Q: What does r²SCAN give for a Si vacancy near the interface of SiO2 on 4H-SiC(1-100) (1.1 Å into the 4H-SiC from interface 2, at a site bonded to 3 C + 1 O) (remark: one site in one model; includes a wider rearrangement of the stack; its rebonding leaves an atom further out short of a bond; not converged with the cell's size; a broken-symmetry spin state; the same calculation in HSE06 missed its lab check)?
A: The Fermi level above the 4H-SiC VBM at which charge states -2 and -3 have equal formation energy is 2.49 eV.